First-principles data

r2SCAN meta-GGA predicts that ThPa4O10 (space group R-3m) has a largest spin moment within a sphere of 0.66 μB.
r2SCAN meta-GGA predicts that Cu3InO6 (space group Cmmm) has a largest spin moment within a sphere of 0.92 μB and a best other order less best altermagnet of -14 meV per magnetic atom.
r2SCAN+U predicts that Bi2MgMnO6 (space group P2_1/c) has a largest spin moment within a sphere of 2.60 μB, a mean spin splitting in the top 1 eV of filled states of 0.051 eV, a mean spin splitting in the bottom 1 eV of empty states of 0.019 eV and a best other order less best altermagnet of 1.2 meV per magnetic atom.
r2SCAN meta-GGA predicts that K2AgCu3F12 (space group Cm) has a largest spin moment within a sphere of 1.08 μB.